InGaZnO4 in a low-density amorphous state at 5.53 g/cm³, In atom (neighbours O at 2.07, 2.07, 2.08 and 2.10 Å; nearest metal Zn at 3.09 Å; 2.3 Å from the defect) at an O vacancy holding one H (charge 0; as H on metal; the missing O was bonded to 3 In and 1 Ga; nearest metals In at 1.9 Å, Zn at 2.1 Å, In at 2.3 Å, Ga at 3.0 Å and Ga at 3.5 Å); r2SCAN meta-GGA (remark: not checked against measurements; a learned potential made the glass; this method's Ga and In couplings were 30 to 70% too small in two measured radicals; the isotropic part lacks core polarization; this form is never the stable one in HSE06); isotropic ¹¹⁵In hyperfine coupling 489 MHz; principal ¹¹⁵In hyperfine value (smallest in size) 481 MHz; principal ¹¹⁵In hyperfine value (middle in size) 482 MHz; principal ¹¹⁵In hyperfine value (largest in size) 504 MHz